Computed values

- zb-GaN:Fe with Fe on 4.17% of cation sites, stress-free, one quasi-random Ga46Fe2N48 cell: HSE06 on r2SCAN+rVV10 geometries (remark: not checked against measurements) VBM relative to wurtzite, aligned at the anions 0.01 eV, ΔCBM vs. wurtzite, anion alignment -0.18 eV
- indium zinc oxide (amorphous, 5 In per 1 Zn), O atom (bonded to 4 In; 3.03 Å from the defect) at an O vacancy holding one H (charge +1; as H on metal; the missing O was bonded to 2 In and 1 Zn; nearest metals Zn at 1.9 Å, In at 2.2 Å, In at 2.5 Å, Zn at 3.2 Å and In at 3.2 Å): r2SCAN (remark: not checked against measurements; a learned potential made the glass; without the cell's charged background, about 0.2 eV higher per unit of positive charge; with the core hole its sign may differ) O 1s XPS binding energy shift (initial-state approximation) referenced to the mean of all O sites in the defect-free film 0.63 eV, initial-state O 1s core-level binding energy shift relative to the same atom in the defect-free structure 0.07 eV
- reaction Ti(CH<sub>3</sub>C(CH<sub>3</sub>)O)* → Ti* + CH<sub>3</sub>C(CH<sub>3</sub>)O* on Si/Ti-terminated Ti<sub>5</sub>Si<sub>3</sub>(0001): optB88-vdW//rev-vdW-DF2 (remark: this method puts whole depositions too far uphill; the program warned about an electronic state) reaction energy at infinite separation of the adsorbed species 0.02 eV
- alpha-Al2O3 [R-3c], Fe on Al's site, charge +1, 2 unpaired electrons, no free-carrier scattering, 1e20 defects/cm³, averaged over directions: r2SCAN + T-matrix and Boltzmann transport (remark: this method missed its lab check on dopants that give free carriers; the defect's scattering is probably a little low; leaves out scattering by the defect's spin or reorientation; the change in the bonds probably reaches beyond the atoms calculated) κ<sub>L</sub> reduction at 300 K 10 %, defect contribution to the thermal resistivity at 300 K 2.9 m K/kW
- decomposition of MoOCl<sub>4</sub>* to MoCl<sub>4</sub>* + O* over silicon-terminated Mo<sub>3</sub>Si(110) with preadsorbed iodine (5.2 atoms/nm²), 1.35 nm² cell: rev-vdW-DF2 (remark: the layer rearranges into a higher form than its reference, and a lower one may exist) transition-state Mo–O bond length for the bond being broken 2.66 Å, rigid-slab imaginary frequency at the first-order saddle point, given as a positive number 180 cm⁻¹, Bader charge on the adsorbate in the transition state (net) -2.38 e, ZPE difference between transition state and initial state 0.00 eV
- hexagonal tantalum nitride [P-62m], Ar interstitial defect, most stable site, Ar next to 4 Ta and 6 N: r2SCAN minimum Ar-Ta distance 2.22 Å, minimum Ar-N distance 2.39 Å, shortest distance from Ar to any Ta site of the undistorted host lattice 1.89 Å
- hexagonal tungsten carbide [P-6m2], S interstitial migration, at rest S takes a site of C and pushes that atom out, in the fastest direction, within the (001) plane, under 1 bar each of H2S and H2, as if the solution stayed dilute and no compound formed: PBEsol + harmonic transition-state theory on rescaled r2SCAN geometries and vibrations (remark: not checked against measurements; the small cell strains the saddle, raising its energy; a lower path may have been missed) log10 permeability in atoms/(m·s) at 100 °C -112.2, log10 permeability in atoms/(m·s) at 400 °C -53.4, log10 permeability in atoms/(m·s) at 800 °C -26.0
- tetragonal strontium titanate, Ru substitutional on Ti, charge -1, spin 1/2, about C4h symmetry, nucleus: Ti with 6 O at 1.90 to 1.99 Å, 3.88 Å from the atom with the most spin, mean of 4 alike: HSE06 (remark: not checked against measurements; some of the distortion may be the host's own; the sign means little, as η is near 1) quadrupole coupling constant eQV_zz/h for titanium-47 5.56 MHz, asymmetry parameter of the electric-field-gradient (EFG) tensor 0.91
- monoclinic hafnium oxide, complex of the O vacancy and a Si substitutional on Hf, on the O site with 3 Hf neighbours at a mean 2.08 Å, net spin 1 μB at charge -1 and 0 μB at charge -2: HSE06 configuration-coordinate difference ΔQ between the q = -1 and q = -2 equilibrium geometries 2.49 amu^½ Å, peak atomic displacement for the -1/-2 charge-state pair 0.14 Å
- Gd:HfO<sub>2</sub> in the antipolar Pbca phase, 6.25 cation% Gd, with compensating V_O on 1.56% of O sites, clamped to the polar phase's (111) plane at -3% biaxial strain, in its own lowest orientation, one quasi-random Hf30Gd2O63 cell: r2SCAN+rVV10 ECN(Gd) 6.8, average bond distance of Gd to its bonded neighbors 2.288 Å, ECN(Hf) 6.6, average bond distance of Hf to its bonded neighbors 2.106 Å, ECN(O) 3.4, average bond distance of O to its bonded neighbors 2.111 Å
- zinc-blende indium phosphide [F-43m], Au interstitial defect, in the lowest form on its migration path: PBEsol (remark: a rival form or path lies close; the same calculation in r2SCAN missed its lab check) relaxation volume in charge state +1 with the Fermi level at the valence band maximum 18.8 Å3, relaxation volume in charge state +1 with the Fermi level at the conduction band minimum 31.7 Å3
- amorphous GeSe2, one Cl2 molecule, at one cell's lowest site, centred 3.25 Å from the nearest atom of the undisturbed glass, closest contact Cl to Se 2.69 Å: r2SCAN on r2SCAN+rVV10 geometries (remark: not checked against measurements; a learned potential made the glass; for the intact gas, which may also react with the glass; the gas is partly an ion, which semilocal DFT favours) ΔE<sub>sol</sub> (free gas → dissolved state, negative if exothermic) -0.30 eV
- reaction Al(CH3CH(CH2)CH3)3* → Al(CH3CH(CH2)CH3)2* + CH3CH(CH2)CH3* on Al/Ni-terminated NiAl(110) precovered with 1.2 iPr-amd per nm², 1.64 nm² cell, iPr-amd: N,N'-diisopropylacetamidinate: harmonic transition-state theory on r2SCAN+rVV10//rev-vdW-DF2 (remark: the same calculation in rev-vdW-DF2 missed its lab check on clean surfaces' barriers; it may split as it lands; getting through the layer probably has a higher barrier; may be too fast, as any rise to the separated fragments isn't counted) log10(k<sub>f</sub>/s⁻¹) at 200 °C 7.3, log10(k<sub>f</sub>/s⁻¹) at 300 °C 7.7, log10(k<sub>f</sub>/s⁻¹) at 400 °C 8.1
- hexagonal tantalum diboride [P6/mmm], vacancy-mediated migration of Na, on Ta's site, paired with a vacancy of Ta: r2SCAN (remark: this method missed its lab check; the ideal crystal is unstable in this method; a structure wasn't relaxed in its final electronic state) activation energy of diffusion at a fixed vacancy concentration 6.66 eV
- β-Si<sub>3</sub>N<sub>4</sub>(0001) with NH<sub>2</sub> and NH coverages of 6.0 and 6.0 nm⁻², band of the skeletal bend at Si bonded to C, N and two O (mixed with the skeletal bend at CH bonded to two C; the 3rd highest in wavenumber of 3 such; one mode per cell) at the reacting site after the step N-H* + SiPh(OMe)3 → N-SiPh(OMe)2* + MeOH, 1.5 nm² cell: rev-vdW-DF2 (remark: such values missed their lab check in r2SCAN+rVV10; the product may have lower forms; less sure, as it couples to atoms that were held) ω<sub>harm</sub> 384 cm⁻¹
- aqueous cleavage of the Si-Si bond of Si(NH2)3-SiH3 (a cluster model of silicon-rich nitride) by water, 3 further explicit waters, in pure water, associative path: r2SCAN-D4/SMD//B3LYP-D4 (remark: this method missed its lab check; the change with temperature is unreliable) log10 of the per-bond transition state theory rate in s⁻¹ at 80 °C in pure H2O 2.0, log10 of the per-bond transition state theory rate in s⁻¹ at 160 °C in pure H2O 2.5